Computed values

Q: What does r2SCAN give for the Be-O pair (Be_{B}–O_{N}) in h-BN (P6₃/mmc) (experimental lattice constants, q = 0) (remark: such values missed their lab check)?
A: The initial-state N 1s BE shift vs. the perfect crystal (avg. of 2 atoms, 2.0 Å from defect center) is -1.40 eV, the initial-state N 1s BE shift vs. the perfect crystal (avg. of 2 atoms, 2.6 Å from defect center) is 0.29 eV, the initial-state N 1s BE shift vs. the perfect crystal (avg. of 2 atoms, 3.1 Å from defect center) is 0.41 eV and the N 1s binding energy shift relative to defect-free bulk in the initial-state approximation (single atom 3.7 Å from the defect centre) is -0.34 eV.